formula	symmetry	functional	remark	energy of mixing from BaSrTi2O6 and BaSrHf2O6 in the P4/mmm structure [meV/atom]
orthorhombic BaSrHfTiO6	Pmmm, #47	MACE-MPA-0+D3(BJ) (machine-learned potential)	doubtful: the cell and its end members may not have kept one structure	11.62